Computed values

Calculations on diffusion of copper in bulk ruthenium with r2SCAN meta-GGA (remark: this method missed its lab check) yield an energy of substitutional Cu relative to the lowest-energy Cu configuration there of 0.00 eV and an energy of the Cu_Ru–V_Ru pair relative to the most stable Cu state there of 2.62 eV.